Computed values

4H-silicon carbide, complex formed by a C vacancy and a F-on-C substitution, 4H, q = 0, S = 1/2, C(k)–C(k) sites, approx. C1 symmetry; r2SCAN on HSE06 geometries; summed spin population Σρ(C): 0.19 electrons; summed spin population Σρ(F): 0.10 electrons; summed spin population Σρ(Si): 0.71 electrons